Within AM05, a neutral Mo-on-W antisite (8-fold site) in Ta2W3Mo2 (C2/m) (28-atom cell, from the pure elements) (remark: doubtful: it includes the strain energy of another functional's geometry) is found to have a defect formation energy of -0.04 eV.
Within r²SCAN+SOC, a neutral Ti vacancy (13-fold site) in Zr6Ti12O (R-3m) (38-atom cell, from the pure elements) (remark: doubtful: it includes the strain energy of another functional's geometry) is found to have a defect formation energy of 2.24 eV.
Within HSE06, a neutral Te-on-Se antisite in a sheet of Sb2SeTe2 (20-atom cell, from the pure elements) (remark: doubtful: it includes the strain energy of another functional's geometry) is found to have a defect formation energy of 0.08 eV.
Within vdW-DF2, Fᵢ⁰ in SnIn₂MnO₆ (R3̄) (relative to the pure elements, supercell of 30 atoms) (remark: not the ground state; doubtful: it includes the strain energy of another functional's geometry) is found to have a defect formation energy of -4.65 eV.
Within PBEsol, Vac_Pd⁰ in Pd₂V₂C (R3̄m) (relative to the pure elements, supercell of 35 atoms) is found to have a defect formation energy of 2.32 eV.
Within PBEsol, As_In⁰ (site 1 of 6) in In₈P₇As (Amm2) (relative to the pure elements, supercell of 32 atoms) is found to have a defect formation energy of 1.85 eV.
Within WC, a neutral Pd vacancy in PdNF (P-1) (36-atom cell, from the pure elements) (remark: doubtful: it includes the strain energy of another functional's geometry) is found to have a defect formation energy of 0.74 eV.
V_Pd⁰ (3-fold site) in Pd₄Sr₃Sb₄ (Immm) (relative to the pure elements, supercell of 33 atoms) was studied in TM (remark: doubtful: it includes the strain energy of another functional's geometry), where its defect formation energy equals 0.94 eV.
A neutral C interstitial in Zr4CO (P2/m) (24-atom cell, from the pure elements) was studied in PET-OMAD-S (machine-learned potential), where its defect formation energy equals -1.67 eV.
V_Br⁰ in BaO₆Br₂ (C2/c) (relative to the pure elements, supercell of 36 atoms) was studied in r²SCAN+rVV10 (remark: doubtful: it relaxed to a cell whose proportions differ from the given one's by over 8%), where its defect formation energy equals 1.45 eV.
Within r²SCAN, Si_Sn⁰ (site 1 of 2) in Sn₃Si₁₁ (I4̄m2) (28-atom supercell, Sn-rich conditions) is found to have a defect formation energy of -0.52 eV.
Within TM, Se_Te⁰ (4-fold site) in BaTeSe (Imm2) (relative to the pure elements, supercell of 36 atoms) (remark: doubtful: it includes the strain energy of another functional's geometry) is found to have a defect formation energy of 0.28 eV.
Within PBEsol, V_Mg⁰ (site 1 of 2) in Zn₂Mg₂Se₃Te (Cm) (relative to the pure elements, supercell of 32 atoms) is found to have a defect formation energy of 4.31 eV.
Within LDA, a neutral Sb-on-In antisite (site 1 of 2) in BiIn2Sb3Te9 (P1) (30-atom cell, from the pure elements) (remark: doubtful: it includes the strain energy of another functional's geometry) is found to have a defect formation energy of 0.29 eV.
V_Co⁰ in Co₂La₂GeSi (P4mm) (relative to the pure elements, supercell of 24 atoms) was studied in PBEsol, where its defect formation energy equals 1.29 eV.
A neutral V vacancy in VPd5Au2 (I4/mmm) (32-atom cell, from the pure elements) was studied in PET-OMat-S (machine-learned potential), where its defect formation energy equals 2.18 eV.